DFT results

crystal  symmetry  system  theory  remark  result
initially bare RuAl(110), after adsorbing 12.0 F per nm²  -  reaction 1/2 F2(g) → F(surface), 1.00 nm² cell  rev-vdW-DF2//r²SCAN+rVV10  r2SCAN+rVV10 missed its lab check; a rebuilt layer, which a real surface needn't reach; r2SCAN+rVV10's magnetism here may be an artefact  cumulative average reaction energy up to this coverage, starting from zero -4.08 eV; interval-averaged reaction energy (coverage from 8.0/nm² to the current coverage) -4.06 eV
H_i defect in amorphous In-Ga-Zn oxide, cation ratio In:Ga:Zn = 2:1:3  -  -1 charge state, H–Zn bond lengths 1.64 Å and 1.69 Å, shortest H···O distance 2.69 Å  r2SCAN  a learned potential made the glass; this method's wavenumbers just missed their lab check  highest harmonic vibrational frequency of H 1461 cm⁻¹; q_Bader(H) -0.40 e
amorphous SiBCN containing 8 atomic percent hydrogen (modeled as Si28B24N54C8H10)  -  reaction B-N + NH3 → B-NH2 + H-N of one molecule with one B-N bond, one typical site, d(B–N) = 1.58 Å, ∠B–N–X = 103°, 106° and 136° to this bond, attacked B coordination 3 N, leaving N coordination 3 B + 1 Si  r²SCAN+rVV10  the glass is a bond-switching model; this glass's gap and easiest reactions may be those of defects  zero-point energy correction to the transition-state energy relative to the free gas and the empty glass 0.08 eV
the gas-phase silylation TaCl5 + SiHCl3 → Ta(SiCl3)Cl4 + HCl  -  -  ωB97X-D3(BJ)  -  length of the reacting Ta–Cl bond in the first reactant 2.27 Å; Ta-Cl Mayer BO (reacting bond, reactant 1) 1.22; Ta Hirshfeld charge (first reactant) 0.61 e; reacting H-Si bond distance in reactant 2 1.47 Å; Mayer bond order (MBO) of the reactive H–Si bond in the second reactant 0.94
the reaction CNC(CH2)NC* → CH2CNC* + CN* on Ru(0001) precovered with 3.9 CN per nm²  -  1.02 nm² cell  RPBE//rev-vdW-DF2  not checked against measurements; the layer rearranges into a higher form than its reference, and a lower one may exist  energy change of the surface reaction, each species adsorbed on its own 0.56 eV
thermal ALD of Rh on Rh(111) from [RhCl(PF3)2]2, then AlH3(N(CH3)3)  -  doses: 10 Pa for 2 s then 100 Pa for 10 s, with 5 s purges  a mean-field microkinetic model on optB88-vdW//rev-vdW-DF2 (worse than guessing on published processes)  this model missed its lab check; saturation is unsure, as dense layers rebuild the surface; unlimited, CVD-like growth from an endless supply of gas, with solid C favoured; the co-reactant alone keeps depositing its own metal; may be a numerical spike; the outcome rests on a by-product's vapour pressure, which is very unsure  net Rh deposition per ALD cycle at 100 °C 50 atoms/nm²
the gas-phase reaction SiCl3N(C(CH3)(NCH(CH3)2))(CH(CH3)2) → CH3CH(CH3)NC(CH3)NC(CH3)CH3 + SiHCl3  -  -  r²SCAN-D4//PBE0-D3(BJ)  not checked against measurements  ΔH_rxn at 298 K 161.4 kJ/mol
hexagonal wurtzite AlN  -  (0001) epitaxial film, biaxial strain of +1%, spatially uniform P reversal passing through hexagonal BN-like layers  PBEsol  -  P_sp (half the switching charge along c) 128.9 μC/cm²
single gas-phase pair of neutral He and Pd atoms  -  lowest-energy state found, classical scattering from the repulsive branch, as a function of c.m. collision energy  scalar-relativistic MP2  not checked against measurements  MTCS at 100 eV 1.50 Å²; MTCS at 300 eV 0.788 Å²; MTCS at 1000 eV 0.336 Å²; MTCS at 3000 eV 0.121 Å²
NiCl2(10-14)  -  reaction Ni(Me2amd)* + Cl* + H(Me2amd)(g) → Ni(Me2amd)2* + HCl(g) (Me2amd = N,N'-dimethylacetamidinate) at a top Ni atom (originally bonded to 5 Cl), 1.44 nm² cell  RPBE//r²SCAN+rVV10  not checked against measurements; its electronic state is in doubt  ligand-uptake reaction energy 1.20 eV
regular O atom near the a-SiO2/a-InGaZnO4 interface (model 2)  -  6.6 Å into the amorphous InGaZnO4 from interface 1, total charge +1, reaction: O-H → H on another O, sought towards the channel's middle  r2SCAN  one path at one site in one model; only H's modes are counted; not checked against measurements  vibrational zero-point term in the forward activation barrier for ¹H -0.134 eV; ZPE(TS) − ZPE(initial state), D isotope -0.095 eV; zero-point shift of the backward barrier, protium -0.115 eV; ZPE(transition state) − ZPE(final state) for deuterium -0.081 eV; zero-point energy correction to the reaction energy, with hydrogen -0.019 eV; zero-point energy contribution to ΔE of reaction, with deuterium -0.013 eV
ZrO2  P42/nmc, no. 137  Re-on-Zr substitution (Re_Zr)  DD-RSH-CAM  -  nearest-neighbour Re–O distance, charge state 0 1.99 Å; Δr(Re) from the lattice site, q = 0 0.01 Å; nearest-neighbour Re–O distance, charge state -1 2.09 Å; Δr(Re) from the lattice site, q = -1 0.00 Å
zinc-assisted abstraction MoOCl4* + Zn* → MoOCl3* + ZnCl* on Mo(110) precovered with 14.3 Zn per nm²  -  slab area 1.12 × 10⁻¹⁴ cm² per cell  harmonic transition-state theory on r²SCAN+rVV10//rev-vdW-DF2  the same calculation in rev-vdW-DF2 missed its lab check on clean surfaces' barriers; the barrier may be too low, as DFT didn't follow the whole path; DFT didn't follow the whole path; may be too fast, as any rise to the separated fragments isn't counted  log10 of the forward rate coefficient in s⁻¹ per surface site at 200 °C, for unit coverages of the reactants 10.2; log10 of the forward rate coefficient in s⁻¹ per surface site at 300 °C, for unit coverages of the reactants 10.7; log10 of the forward rate coefficient in s⁻¹ per surface site at 400 °C, for unit coverages of the reactants 11.0
α-cristobalite SiO2(101) with 4.9 Q³ silanols/nm²  -  N atom (in C12H34N4Zr; bonded to H, 2 C and Zr; donating an H bond to O) of reacted Zr(NEtMe)4 (turned into C12H34N4Zr (with H2 from the slab, on O)), adsorption density 0.61 nm⁻²  PBEsol ΔSCF on r²SCAN+rVV10 geometries  not checked against measurements; other products may be lower  N 1s core-level shift with respect to N bound to 2 C and Zr in gaseous Zr(NEtMe)4 2.10 eV
reaction of H2O2 with Ge(OH)2F–OGe(OH)3 (model compound for GeO2) in water that cleaves the Ge–O linkage but not the reagent's O–O bond  -  extra explicit waters: 3, etchant: 1 M, mechanism: associative  r²SCAN-D4/SMD//B3LYP-D4  this method missed its lab check  G_rel of the reactant complex (RC) at 25 °C, with the infinitely separated reactants set to zero 3.1 kJ/mol; ΔG‡(TS1) vs. separated reactants (Ge–O formation + H transfer, 25 °C) 19.8 kJ/mol; G_rel of the 1st intermediate (adduct, T = 25 °C, referenced to separated reactants) 6.3 kJ/mol; ΔG of TS2 vs. separated reactants (H transfer, 25 °C) 11.6 kJ/mol; G(INT2, adduct) − G(separated reactants) at 25 °C 17.8 kJ/mol; TS3 free energy vs. free reactants (Ge-O bond rupture, 25 °C) 27.0 kJ/mol
wurtzite ZnO  -  Si interstitial (Si_i), chemical potentials referenced to the elemental phases  r²SCAN with HSE06 band edges  a lower state may be missing; an unsure finite-size correction; not checked against measurements  formation energy (E_F = E_g/2) -1.64 eV; lowest-formation-energy charge state at midgap 4 e
3C-SiC  F-43m, no. 216  Si-site vacancy next to a C-site vacancy (V_Si–V_C), most stable geometry for each charge state  DD-r²SCAN  not checked against measurements  minimum principal component of the elastic dipole tensor, charge state +1, Fermi level at the valence band maximum (positive for expansion) -4.1 eV; median eigenvalue of P_ij for q = +1 and E_F = E_v (positive = lattice expansion) -1.4 eV; most positive principal value of the elastic dipole tensor for charge state +1, Fermi level pinned at the VBM (positive for an expansive defect) 7.4 eV
AlH2* → AlH* + H* on the Al-terminated Al3Ta(110) surface  -  -  RPBE//rev-vdW-DF2  this method puts whole depositions too far uphill  energy change of the surface reaction, each species adsorbed on its own 0.61 eV
TaN  P-6m2  randomly placed O atoms on N sites, 5.9 per 100 lattice sites, or 12% of the N sites  r²SCAN on PBEsol geometries  -  electronic density of states at the Fermi energy, N(E_F) 0.16 states/(eV atom)
a-HfO2 with a surface OH coverage of 6.7 per nm²  -  reaction O-H* + HfI4 → O-HfI3* + HI at a full inhibitor layer of trimethoxy(propyl)silane (bound by Si(nPr)(OMe)3 + H* → SiC5H13O2* + CH4O; 2.5 per nm²), less one molecule per cell,, 1.19 nm² slab cell, gas phase at 10 Pa  transition-state theory on HSE06-D3(BJ)//r²SCAN+rVV10  not checked against measurements; from a constrained structure, not a true saddle; one patch of a glass that a learned potential made; the constraint may raise the top; the true top may be higher; with estimated vibrations  E_a(from adsorbed state, 250 °C) in the Arrhenius rate law 1.29 eV; log10[k(250 °C)/s⁻¹] for the adsorbed precursor state reacting 0.7; log10 γ (γ = reaction probability per collision) at 250 °C -0.3
the reaction Ta(N(CH3)2)5(g) + 2 SiH3N(CH3)2(g) → TaSi2(s) + 2 CH3NCH2(g) + 5 HCN(g) + 13/2 H2(g) + 5 CH4(g)  -  -  optB88-vdW//rev-vdW-DF2  this method missed its lab check, putting depositions too far uphill  reaction energy (electronic) 9.01 eV; reaction free energy ΔG(T = 200 °C, p_i = 1 bar for each gas) -3.07 eV; reaction free energy ΔG(T = 300 °C, p_i = 1 bar for each gas) -5.21 eV; reaction free energy ΔG(T = 400 °C, p_i = 1 bar for each gas) -7.36 eV
C  Fd-3m  O on C's site, charge +1, 1 unpaired electron, no free-carrier scattering  HSE06 (partly with r²SCAN force constants) + T-matrix and Boltzmann transport  the same calculation in r2SCAN missed its lab check on dopants that give free carriers; leaves out scattering by the defect's spin or reorientation; from a small supercell, whose images affect the defect strongly  defect concentration for a 10% reduction in lattice thermal conductivity at 300 K 3e+18 cm⁻³; defect concentration for a 50% reduction in lattice thermal conductivity at 300 K 4.6e+19 cm⁻³
Cr diffusion in the fcc Au matrix, away from grain boundaries  -  -  r2SCAN  this method missed its lab check  activation enthalpy of diffusion, including any defect formation enthalpy 1.23 eV
F absorbed interstitially just beneath the IrAl(110) surface with Al/Ir termination  -  F coverage 9.8 atoms/nm² (5 per cell), most weakly bound atom at its most stable site 2.15–4.3 Å below the surface, the rest staying adsorbed  rev-vdW-DF2  the layer reconstructs the surface, and other reconstructions may be lower; a whole plane shifted sideways, so it may depend on the slab's size; metastable, as a structure with a displaced host atom lies over 1 eV lower  maximum displacement d_max of any host atom in response to all F in the supercell 1.50 Å; host-lattice strain energy per cell due to all F atoms 5.22 eV